(001)-oriented polar orthorhombic ZrO2 (space group Pca2_1) between short-circuited titanium-terminated TiN(111) electrodes (8 cation planes thick, rock-salt TiN strained to fit the film, abrupt single-domain model, polarization counted from cubic fluorite, with 1 O added for each outermost cation at its top interface, polarized toward the top interface, at the interface that the polarization points away from) was studied in r²SCAN+rVV10 (remark: not checked against measurements), where its interface distance d from the film's terminal cations to the electrode's first atomic layer equals 2.81 angstrom, its vertical buckling in the electrode's terminating layer at the interface equals 0.16 angstrom, its net Bader charge on the half of the electrode adjacent to the interface equals 6.09 e/nm², its average Bader charge per O atom in the film's outermost O layer equals -1.41 e and its z(outermost O) − z(outermost cations) in the film (z pointing outward) equals 1.67 angstrom.
Within r²SCAN+rVV10, a wurtzite Al0.67Sc0.33N(0001) capacitor with short-circuited Mo(110) electrodes (8 cation planes thick, ordered alloy with zigzag chains of the rarer cation, bcc Mo strained to fit the film, abrupt single-domain model, with 1/3 N added for each outermost cation at its top interface, polarized away from the top interface, at the interface that the polarization points toward) (remark: not checked against measurements; an electrode reconstructed) is found to have an interface distance d from the film's terminal cations to the electrode's first atomic layer of 2.59 angstrom, a vertical buckling in the electrode's terminating layer at the interface of 0.42 angstrom, a net Bader charge on the half of the electrode adjacent to the interface of -3.20 e/nm², an average Bader charge per N atom in the film's outermost N layer of -2.21 e and a z(outermost N) − z(outermost cations) in the film (z pointing outward) of -0.31 angstrom.
a short-circuited Ru(0001)/ZrO2(111)/Ru(0001) capacitor with a polar Pca2_1 film (6 cation planes thick, hcp Ru strained to fit the film, abrupt single-domain model, polarization counted from cubic fluorite, with 1/2 O added and 1/2 H added for each outermost cation at its top interface, polarized away from the top interface, at the interface that the polarization points toward) was studied in r²SCAN+rVV10 (remark: not checked against measurements), where its interface distance d from the film's terminal cations to the electrode's first atomic layer equals 2.81 angstrom, its vertical buckling in the electrode's terminating layer at the interface equals 0.14 angstrom, its net Bader charge on the half of the electrode adjacent to the interface equals -0.64 e/nm², its average Bader charge per O atom in the film's outermost O layer equals -1.27 e and its z(outermost O) − z(outermost cations) in the film (z pointing outward) equals 0.80 angstrom.
a short-circuited Mo(110)/Hf0.5Zr0.5O2(001)/Mo(110) capacitor with a polar Pca2_1 film (8 cation planes thick, ordered alloy, bcc Mo strained to fit the film, abrupt single-domain model, polarization counted from cubic fluorite, with Ta in place of the metal of the electrode's first plane at its top interface, polarized toward the top interface, at the interface that the polarization points toward) was studied in r²SCAN+rVV10 (remark: not checked against measurements; the film reconstructed here), where its interface distance d from the film's terminal cations to the electrode's first atomic layer equals 2.63 angstrom, its vertical buckling in the electrode's terminating layer at the interface equals 0.52 angstrom, its net Bader charge on the half of the electrode adjacent to the interface equals 1.98 e/nm², its average Bader charge per O atom in the film's outermost O layer equals -1.34 e and its z(outermost O) − z(outermost cations) in the film (z pointing outward) equals 1.32 angstrom.
the short-circuited Ru/wz-AlN/Ru heterostructure with all layers (0001)-oriented (8 cation planes thick, hcp Ru strained to fit the film, abrupt single-domain model, with 1/3 N added for each outermost cation at its top interface, polarized away from the top interface, at the interface that the polarization points toward) was studied in r²SCAN+rVV10 (remark: not checked against measurements), where its interface distance d from the film's terminal cations to the electrode's first atomic layer equals 2.49 angstrom, its vertical buckling in the electrode's terminating layer at the interface equals 0.05 angstrom, its net Bader charge on the half of the electrode adjacent to the interface equals -5.52 e/nm², its average Bader charge per N atom in the film's outermost N layer equals -2.38 e and its z(outermost N) − z(outermost cations) in the film (z pointing outward) equals -0.61 angstrom.
Within r²SCAN+rVV10, a short-circuited metal/insulator/metal stack of monoclinic P21/c Hf0.5Zr0.5O2(001) with O-terminated RuO2(100) contacts on both sides (8 cation planes thick, ordered alloy, clamped to the polar phase's lattice, twofold axis a along the polar phase's long axis, rutile RuO2 strained to fit the film, abrupt single-domain model, at the narrower of its two interfaces) (remark: not checked against measurements; the film reconstructed here) is found to have an interface distance d from the film's terminal cations to the electrode's first atomic layer of 1.82 angstrom, a vertical buckling in the electrode's terminating layer at the interface of 0.62 angstrom, a net Bader charge on the half of the electrode adjacent to the interface of -1.30 e/nm², an average Bader charge per O atom in the film's outermost O layer of -1.15 e and a z(outermost O) − z(outermost cations) in the film (z pointing outward) of 1.25 angstrom.
Within r²SCAN+rVV10, a wurtzite-type Al0.86B0.14N(0001) capacitor with V-terminated VN(111) electrodes at zero bias (8 cation planes thick, ordered alloy with zigzag chains of the rarer cation, rock-salt VN strained to fit the film, single domain, at the interface that the polarization points away from) (remark: not checked against measurements; an interface reacted) is found to have an interface distance d from the film's terminal cations to the electrode's first atomic layer of 2.49 angstrom, a vertical buckling in the electrode's terminating layer at the interface of 0.27 angstrom, a net Bader charge on the half of the electrode adjacent to the interface of 5.37 e/nm², an average Bader charge per N atom in the film's outermost N layer of -2.24 e and a z(outermost N) − z(outermost cations) in the film (z pointing outward) of 0.99 angstrom.
Within r²SCAN+rVV10, a shorted capacitor of polar (Pca21) Hf0.5Zr0.5O2 (001) on Ti-ended TiN(111) and under Nb-ended NbN(111) (8 cation planes thick, ordered alloy, rock-salt TiN and rock-salt NbN strained to fit the film, abrupt single-domain model, polarization counted from cubic fluorite, polarized away from the top interface, at the interface that the polarization points away from) (remark: not checked against measurements; an electrode reconstructed; the film became distorted at an interface) is found to have an interface distance d from the film's terminal cations to the electrode's first atomic layer of 2.82 angstrom, a vertical buckling in the electrode's terminating layer at the interface of 0.25 angstrom, a net Bader charge on the half of the electrode adjacent to the interface of 4.77 e/nm², an average Bader charge per O atom in the film's outermost O layer of -1.34 e and a z(outermost O) − z(outermost cations) in the film (z pointing outward) of 1.60 angstrom.
Within r²SCAN+rVV10, an MFM capacitor at 0 V (ferroelectric: Pca21 Hf0.5Zr0.5O2 (111), both electrodes: Ir (111)) (6 cation planes thick, ordered alloy, fcc Ir strained to fit the film, abrupt single-domain model, polarization counted from cubic fluorite, with 1/2 N added for each outermost cation at its top interface, polarized toward the top interface, at the interface that the polarization points away from) (remark: not checked against measurements) is found to have an interface distance d from the film's terminal cations to the electrode's first atomic layer of 2.96 angstrom, a vertical buckling in the electrode's terminating layer at the interface of 0.14 angstrom, a net Bader charge on the half of the electrode adjacent to the interface of 0.79 e/nm², an average Bader charge per O atom in the film's outermost O layer of -1.21 e and a z(outermost O) − z(outermost cations) in the film (z pointing outward) of 1.02 angstrom.
Within r²SCAN+rVV10, (001)-oriented polar orthorhombic Hf0.5Zr0.5O2 (space group Pca2_1) between short-circuited titanium-terminated TiN(111) electrodes (8 cation planes thick, ordered alloy, rock-salt TiN strained to fit the film, single domain, polarization counted from cubic fluorite, with Ge in place of all the outermost cations at its top interface, polarized toward the top interface, at the interface that the polarization points toward) (remark: not checked against measurements; an interface reacted; the film reconstructed here) is found to have an interface distance d from the film's terminal cations to the electrode's first atomic layer of 2.71 angstrom, a vertical buckling in the electrode's terminating layer at the interface of 0.22 angstrom, a net Bader charge on the half of the electrode adjacent to the interface of 10.28 e/nm², an average Bader charge per O atom in the film's outermost O layer of -1.26 e and a z(outermost O) − z(outermost cations) in the film (z pointing outward) of 1.81 angstrom.